Computed values

Calculations on the reaction O-H* + HfCl4 → O-HfCl3* + HCl at a full inhibitor layer of trimethoxy(propyl)silane (bound by Si(nPr)(OMe)3 + H* → SiC5H13O2* + CH4O; 2.8 per nm²), less one molecule per cell, on a-SiO$_2$ (4.1 OH/nm²) (1.45 nm² supercell) with optB88-vdW//r²SCAN+rVV10 (remark: not checked against measurements; an unconfirmed saddle; one patch of a glass that a learned potential made; the slab has a lower form) yield a transition-state energy referenced to the reactants at infinite separation of -0.90 eV, an activation barrier relative to the adsorbed state of 0.43 eV and a transition-state energy difference between the inhibited and uninhibited surfaces (inhibited − uninhibited, each at its best site) of -0.21 eV.